Computed values

With r2SCAN, we obtain for IrZn (Pm-3m) a cell volume per atom of 13.5 Å³/atom.